Simulation summary

HfPdGa in P-62c
functional: r2SCAN
volumetric mass density: 11.52 g/cm^3
cohesive energy (E_coh): 5.18 eV atom⁻¹
DOS at the Fermi level: 0.34 per eV per atom

K3AgSnS4 in P2/c
functional: r2SCAN
volumetric mass density: 2.84 g/cm^3
E_hull (compound itself excluded from the hull): 97 meV atom⁻¹
cohesive energy (E_coh): 3.20 eV atom⁻¹

TlCuMgSe2 in I-4m2
functional: PBEsol
volumetric mass density: 6.62 g/cm^3

CsCaCl3 in I4/mcm
functional: r2SCAN+rVV10
volumetric mass density: 3.00 g/cm^3
E_hull (compound itself excluded from the hull): -19 meV atom⁻¹
cohesive energy (E_coh): 4.08 eV atom⁻¹
measured: CsCaCl3 (Pm-3m): density 2.9 g/cm³

LiRhSn4 in I4/mcm
functional: r2SCAN
volumetric mass density: 7.73 g/cm^3
E_hull (compound itself excluded from the hull): -9 meV atom⁻¹
cohesive energy (E_coh): 3.67 eV atom⁻¹
DOS at the Fermi level: 0.21 per eV per atom

sulvanite-type Cu3TaSe4
functional: r2SCAN
volumetric mass density: 6.27 g/cm^3
E_hull (compound itself excluded from the hull): -90 meV atom⁻¹
cohesive energy (E_coh): 4.32 eV atom⁻¹

NiBeB in Pnma, ISPIN = 1
functional: r2SCAN
volumetric mass density: 5.43 g/cm^3
cohesive energy (E_coh): 5.08 eV atom⁻¹
DOS at the Fermi level: 0.353 per eV per atom

Mn3Co3Si2 in Im-3m
functional: PBE
volumetric mass density: 7.34 g/cm^3
E_hull (compound itself excluded from the hull): 146 meV atom⁻¹
cohesive energy (E_coh): 4.74 eV atom⁻¹
DOS at the Fermi level: 0.99 per eV per atom

ScPtP in F-43m
functional: r2SCAN+rVV10
volumetric mass density: 8.39 g/cm^3
E_hull (compound itself excluded from the hull): 143 meV atom⁻¹
cohesive energy (E_coh): 5.85 eV atom⁻¹

SrAl2Se4 in Cccm
functional: r2SCAN+rVV10
volumetric mass density: 4.09 g/cm^3
cohesive energy (E_coh): 4.36 eV atom⁻¹

EuCO3 in R32
functional: r2SCAN+rVV10
volumetric mass density: 5.00 g/cm^3
E_hull (compound itself excluded from the hull): 72 meV atom⁻¹
cohesive energy (E_coh): 6.10 eV atom⁻¹

Na2MnSe3 in C2/m
functional: r2SCAN
volumetric mass density: 4.26 g/cm^3
E_hull (compound itself excluded from the hull): 13 meV atom⁻¹
cohesive energy (E_coh): 3.15 eV atom⁻¹